{"formula": "tetragonal TaTi2O6", "sg": "P42/mnm, tetragonal", "case": "(001)-oriented surface, d_slab = 13.4 Å", "xc": "HSEsol", "highest spin moment of any atom [μ_B]": 0.557}
{"formula": "Gd2Te3", "sg": "Pnma", "case": "(100) surface, 11.9 Å film", "xc": "HSE06", "highest spin moment of any atom [μ_B]": 6.899}